Simulation summary

At the PBEsol+DMFT level, a two-dimensional structure of orthorhombic copper germanate (Pmma) (2 ML) (remark: not the ground state) shows a largest lasting moment of a d shell in the paramagnet of 0.863 μB and a largest instantaneous moment of a d shell of 0.943 μB.

At the PBEsol+DMFT level, WV (Cmmm) shows a largest lasting moment of a d shell in the paramagnet of 0.202 μB, a largest instantaneous moment of a d shell of 1.837 μB and a mass enhancement of the quasiparticles of 1.194.